Simulation summary

β-carborundum, Pt<sub>Si</sub>, 3C stacking, Q = 0 e, electron spin 1, symmetry ≈ Cs
functional: HSE06
remark: the ground state is unsure
total spin population on the C atoms: 1.09 electrons
total spin population on the Pt atoms: 0.60 electrons
total spin population on the Si atoms: 0.31 electrons